crystal; symmetry; system; method; remark; result
NbOI2-type TaOClI monolayer, Cl/I bridge-ordered, metals dimerized across Cl; -; relaxed from a polar start; LDA; "not checked against measurements; it has no polar well"; "lattice constant along the metal-oxygen chain axis 3.831 angstrom; periodicity along the halogen-bridged axis 7.032 angstrom; separation of the two outermost atomic planes 3.87 angstrom; Δd_M–M, long minus short metal–metal distance across the halogen bridges 1.256 angstrom"
polar orthorhombic (Pca21) HfO2 with Sc on 3.12% of the cation sites and V on 3.12% of the cation sites; -; stress-free, one quasi-random Hf30ScVO64 cell; r2SCAN+rVV10; -; "mean static relative permittivity at constant strain 23.7; low-frequency dielectric constant along [100], the long axis, at constant strain 21.7; clamped static relative permittivity along b 24.9; clamped static relative permittivity along the polar axis c 24.4"
wurtzite GaN; -; P replacing N paired with a Ga interstitial, spin magnetic moments of 0 and 1 μB in charge states +3 and +2, respectively, metastable in charge state +3; r2SCAN; "one charge is never the lowest (negative U); such energies were too low in their lab check"; "E_em^vert (e⁻ capture, initial q = +3) 0.48 eV; vertical defect-to-conduction-band transition energy, initial charge +2 1.88 eV; E_em^vert (h⁺ capture, initial q = +2) 0.48 eV; vertical photoionisation energy for hole release from charge state +3 1.89 eV"
antipolar Pbca HfO2 co-doped with 6.25% La on the cation sublattice and 3.12% H on the anion sublattice; -; zero stress, one Hf30La2O62H2 special quasirandom structure (SQS); r2SCAN+rVV10; not checked against measurements; "smallest pseudocubic lattice constant 5.024 angstrom; middle pseudocubic lattice parameter 5.084 angstrom; longest cell edge in the pseudocubic setting 5.243 angstrom"
loss of one O atom from adsorbed CH3C(O)CHC(CH2)O to the surface, forming CH3CCHC(CH2)O* and O*, on Al-terminated NiAl(100); -; -; rev-vdW-DF2; this method missed its lab check; reaction barrier measured from the adsorbed reactant 0.51 eV
N2OSi2; Cmc21; Al replacing Si paired with P replacing Si, charge -1, spin 1/2, about C1 symmetry, nucleus: P with 1 O at 1.61 Å and 3 N at 1.71 to 1.89 Å, part of the defect and with the most spin; DD-PBE0 on HSE06 geometries; "this charge is never the stable one; the isotropic part lacks core polarization"; "isotropic hfcc a(³¹P) 2853 MHz; b(³¹P) (A∥ = a + 2b) 122 MHz"
amorphous gallium-zinc oxide (1:1 Ga:Zn); -; "O atom (bonded to 1 Ga and 2 Zn; 1.69 Å from the defect) at interstitial H (charge +1; as a hydroxyl; nearest metals Zn at 2.2 Å, Zn at 2.5 Å, Ga at 2.7 Å, Zn at 2.7 Å and Ga at 2.8 Å)"; HSE06 on r2SCAN geometries; "such values missed their lab check; a learned potential made the glass; includes a lasting rearrangement of the glass"; electric quadrupole coupling constant C_Q of the O-17 nucleus -4.46 MHz
interstitial O near the Si(001)/HfO2 interface; -; 0.9 Å into the amorphous HfO2 from interface 2, the lower (001) face of Si against HfO2, bonded to 1 Hf + 1 Si at charge 0, bonded to 1 Hf + 1 Si at charge -2; HSE06; "one site in one model; shallow levels aren't counted; the defect moves or rebonds away from this site"; charge state of lowest formation energy over the whole Si band gap 0.00 e
Al0.25Ga0.75N(0001)–Al2O3 interface structure; -; "Al atom (bonded to 4 O at 1.75 to 1.78 Å; 2.2 Å from the defect's centre; 4.4 Å into the amorphous Al2O3 from the interface at the Ga face (0001) of Al0.25Ga0.75N) at interstitial H (charge +1; 4.9 Å into the amorphous Al2O3 from the interface at the N face (000-1) of Al0.25Ga0.75N) in a stack"; r2SCAN ΔSCF on HSE06 geometries; "atoms' shifts narrowly missed their lab check; one small model of the interface; the glass has partly ordered; the frozen core made Al's shifts 12% off in test molecules; includes this model's interface dipole"; Al 2p core-level shift (CLS) from the mean binding energy inside the Al0.25Ga0.75N in the absence of the defect 1.82 eV
adsorbed H atom on Si-terminated tetragonal WSi2(112) in the presence of preadsorbed Cl (9.6 atoms nm⁻²); -; supercell area of 1.24 nm²; r2SCAN+rVV10//rev-vdW-DF2; "the same calculation in rev-vdW-DF2 missed its lab check on clean surfaces; the surface itself rearranges; the layer rearranges into a lower form than its reference; the search may have missed a lower arrangement of the layer; may include a further rebuilding of the surface"; "formation energy w.r.t. H2 gas -0.20 eV; adsorption energy relative to that on the clean surface (positive = destabilized) 0.49 eV"
In-Ga-Zn oxide (amorphous, 1:3:6 metal atomic ratio); -; "Zn atom (bonded to 4 O; 3.15 Å from the defect) at an O vacancy holding two H (charge +2; as one H on metal and a hydroxyl; the missing O was bonded to 3 In and 1 Zn; nearest metals In at 2.2 Å, In at 2.4 Å, Zn at 2.5 Å, In at 3.1 Å and In at 3.2 Å)"; HSE06 on r2SCAN geometries; "such values missed their lab check; a learned potential made the glass"; ⁶⁷Zn C_Q 18.3 MHz
bare Mo(110); -; "O atom (in C11H10Co2O5; bonded to C) of the adsorbed product of the step CCTBA → CO* + C11H10Co2O5* (CCTBA dissociates at its Co-C bond), coverage 0.89 per nm²"; PBEsol ΔSCF on r2SCAN+rVV10 geometries; "its lab check passed, but had no case like this; the product may have lower forms; a charge-transfer final state, so the main line may lie higher"; O 1s core-level binding energy relative to E_F (calibrated against one experimental peak) 532.73 eV
the gas-phase reaction Ru(C5Me5)2 → Ru(C5Me5) + C5Me5; -; -; a collision-limit estimate on ωB97M(2)//PBE0-D3(BJ); "not checked against measurements; far from the other functionals"; "common logarithm of an upper bound on the high-pressure-limit rate constant in s⁻¹ at 200 °C -49.4; common logarithm of an upper bound on the high-pressure-limit rate constant in s⁻¹ at 300 °C -37.0; common logarithm of an upper bound on the high-pressure-limit rate constant in s⁻¹ at 400 °C -28.3"
bare bixbyite In2O3(111); -; "surface In atom (bonded to 5 O, and to Cl of the adsorbate; 1.3 Å below the adsorbate-free surface's top heavy atom) beside reacted TaCl5 (split into Cl4Ta (on In and O) and Cl (on In)), coverage 0.56 per nm²"; r2SCAN on r2SCAN+rVV10 geometries; other products may be lower; "ground-state partial charge on In from Bader analysis 1.90 e; atoms-in-molecules (AIM) charge on In with the core vacancy present and its charge counted 2.31 e"
In diffusion along the Σ3(111)[1-10] symmetric tilt GB in fcc Cu; -; -; RPBE; the same calculation in r2SCAN missed its lab check; "[1-10] diffusion activation energy, migration plus any defect formation 1.43 eV; [11-2] diffusion activation energy, migration plus any defect formation 1.43 eV; change in diffusion activation energy from bulk to boundary (direction of lowest activation energy) -0.03 eV; Q_gb,min − Q_bulk + E_seg -0.02 eV"
amorphous indium-gallium oxide (2:1 In:Ga); -; "O atom (neighbours Ga at 1.90 Å (which has 4 O), Ga at 1.90 Å (4 O), In at 2.08 Å (6 O); 2.56 Å from the defect) at an O vacancy holding one H (charge -1; as H on metal; the missing O was bonded to 1 In and 2 Ga; nearest metals Ga at 1.8 Å, Ga at 2.0 Å, In at 2.4 Å, Ga at 2.8 Å and In at 3.1 Å)"; HSE06 on r2SCAN geometries; "such values missed their lab check; a learned potential made the glass; it may ionize in a larger cell; metals trap two of the electrons, and in HSE06 such forms are almost never as stable as charge +1"; "electric quadrupole coupling constant C_Q of the O-17 nucleus 5.23 MHz; asymmetry η_Q of the quadrupole coupling tensor 0.12"
CF2 adsorption on fluorinated bixbyite Y2O3(111), F coverage 9.3 nm⁻²; -; coverage 0.52 per nm², reacted: split into CF (on O and Y) and F (on Y), 1 C-F bond opened; RPBE-D3//r2SCAN+rVV10; "not checked against measurements; one of several forms of this termination; other products may be lower"; energy change on reactive adsorption of the gas-phase molecule (negative if exothermic) -1.80 eV
MoCl5 adsorbate on the Ti-terminated face of bare TiN(111); -; adsorbed without dissociation, 1.08/nm²; r2SCAN+rVV10; "this method missed its lab check; may include a change of the slab's magnetic state; the slab's magnetism is unchecked; the slab's magnetism is probably much exaggerated; at best metastable, as a reacted form is lower in r2SCAN+rVV10"; adsorption energy (negative if bound) -9.15 eV
aqueous cleavage of the Si-O bond of Si(OH)-O at a bridgehead of the cage Si(OSiH2O)3SiH (a cluster model of SiO2) by water (helped by H3PO4); -; 3 added explicit waters, c(etchant) = 1 mol/L, along the associative path; ωB97M-V/SMD//B3LYP-D4; this method missed its lab check; "electronic energy of the entrance-channel complex relative to the separated-reactant asymptote -46.3 kJ mol⁻¹; E_el(TS1) − E_el(separated reactants) for Si–O bond formation with H transfer 12.8 kJ mol⁻¹; ΔE_elec of the intermediate (adduct) vs. separated reactants 1.5 kJ mol⁻¹; E_elec(TS2, Si–O breaking and H transfer) − E_elec(separated reactants) 15.8 kJ mol⁻¹; electronic energy ΔE of the product complex referenced to the free reactants -37.1 kJ mol⁻¹"
Fe substituting for Mo adjacent to V_Te in free-standing monolayer 2H-MoTe2; -; -; dielectric-dependent range-separated hybrid r2SCAN; a charge is only barely stable; "thermodynamically stable charge state with the Fermi level at mid-gap 0.00 e; maximum stable charge state 1 e; lowest stable charge state -2 e"
amorphous indium-gallium oxide (1:2 In:Ga); -; "O atom (bonded to 3 In and 1 Ga; 3.00 Å from the defect) at interstitial H (charge -1; as H on metal; nearest metals In at 1.8 Å, In at 1.9 Å, Ga at 2.6 Å, Ga at 3.0 Å and Ga at 3.1 Å)"; LAK on r2SCAN geometries; "such values missed their lab check; a learned potential made the glass; usually not the lowest form at this charge; includes a lasting rearrangement of the glass"; electric quadrupole coupling constant C_Q of the O-17 nucleus 3.03 MHz
O vacancy with added H near the amorphous Al2O3/amorphous SiO2 interface; -; z = 5.2 Å into amorphous Al2O3, with z = 0 at interface 1; HSE06; "one site in one model; a metastable level; the glass itself may hold the carrier; this method missed its lab check"; (0/-1) charge transition level above the a-Al2O3 VBM 4.69 eV
Al2Au; Fm-3m; suspended (110)-oriented film, 0.64 nm in thickness,, 3 atomic layers thick, [1-10] transport direction, T = 300 K; r2SCAN; not checked against measurements; "G_ball/W 5.89 G₀/nm; conductance per unit cross-section in the ballistic limit 0.717 ×10¹⁵ S/m²; conductance per unit cross section relative to bulk in the ballistic limit 1.01; electrical conductivity normalized to the bulk value for the same constant relaxation time 0.798"
gas-phase ligand exchange Ir(CH2CHCHCH2)Cp + Al(CH3)3 → Ir(CH2CHCHCH2)(CH3) + Al(CH3)2Cp; -; -; PBE0-D3(BJ)//ωB97X-D3(BJ); not checked against measurements; ΔH of reaction at 298 K 174.6 kJ mol⁻¹